Computed values

We ran r2SCAN+rVV10 on an anti-aligned van der Waals bilayer of ZrSe2 with an AbC bottom layer and a CbA top layer (biaxial strain ε = -2%, site order: bottom to top, uppercase = anion) (remark: not checked against measurements) and found that its energy relative to AbC AcB stacking is 68.54 meV per unit cell and its interlayer spacing between the facing atomic planes is 3.671 Å.